DFT results

## MgIr4Zn2Ga (space group P4/mmm)
DFT-LDA results
N(E) within ~0.4 eV of EF: 0.609 states/eV per atom

## tantalum titanium vanadium carbide (Ta3Ti2VC6) (space group P-1)
DFT-LDA results
N(E) within ~0.4 eV of EF: 0.360 states/eV per atom

## NaCl-type scandium monosulfide, substitutional selenium impurity at the sulfur site, 12.5% Se-doped
HSE06 hybrid DFT results
N(E) within ~0.4 eV of EF: 0.356 states/eV per atom

## Ti2NbCN2 (space group I4/mmm)
r2SCAN+rVV10 results
N(E) within ~0.4 eV of EF: 0.367 states/eV per atom

## titanium trialuminide (space group I4/mmm), substitutional vanadium impurity at the titanium site (site 1 of 2), 25% V-doped
r2SCAN meta-GGA results
N(E) within ~0.4 eV of EF: 0.379 states/eV per atom

## Y8Sn5Bi intermetallic (space group I-4), neutral tin vacancy defect (site 2 of 2), calculated in a cell of 28 atoms
DFT (PBEsol) results
N(E) within ~0.4 eV of EF: 0.819 states/eV per atom

## Ba2IrO4 (space group I4/mmm), Br substituting for O (next to 1 Ir), 1 in 20
DFT (PBEsol) results
N(E) within ~0.4 eV of EF: 0.432 states/eV per atom

## WPt6Ag intermetallic (space group P4/mmm), neutral platinum vacancy defect (next to 8 Pt and 4 W), calculated in a cell of 32 atoms
HSE06 hybrid DFT results
N(E) within ~0.4 eV of EF: 0.475 states/eV per atom

## ordered FeS0.5Se0.5 (space group P4mm), substitutional chlorine impurity at the sulfur site, 1 in every 8 substituted
r2SCAN+rVV10 results
remark: doubtful
N(E) within ~0.4 eV of EF: 0.612 states/eV per atom

## zirconium platinum germanide (Zr6PtGe2) (space group P31m), neutral zirconium vacancy defect (4-fold site), calculated in a cell of 27 atoms
rev-vdW-DF2 results
N(E) within ~0.4 eV of EF: 0.952 states/eV per atom

## Co2AgCu2Al5 (space group Cm)
HSE06 hybrid DFT results
remark: doubtful: the average over energy may be far from the value at the Fermi level itself, and can even change the other way
N(E) within ~0.4 eV of EF: 0.245 states/eV per atom

## TiW2MoAl12 intermetallic (space group Pmm2), neutral aluminum vacancy defect (site 1 of 8), calculated in a cell of 32 atoms
r2SCAN+SOC results
N(E) within ~0.4 eV of EF: 0.190 states/eV per atom

## ruthenium phosphide (Ru3P2) (space group P-3m1)
GAM results
N(E) within ~0.4 eV of EF: 0.605 states/eV per atom

## ZrTe (space group P-6m2), S substituting for Te, 1 in 18
r2SCAN meta-GGA results
N(E) within ~0.4 eV of EF: 0.227 states/eV per atom

## ordered Ba0.5Sr1.5Zn (space group C2/m), neutral strontium vacancy defect (site 3 of 3), calculated in a cell of 36 atoms
r2SCAN+SOC results
N(E) within ~0.4 eV of EF: 1.102 states/eV per atom

## Y2Ru2BSi2 (space group C2/m), substitutional carbon impurity at the boron site, 1 in every 4 substituted
HSE06 hybrid DFT results
N(E) within ~0.4 eV of EF: 0.295 states/eV per atom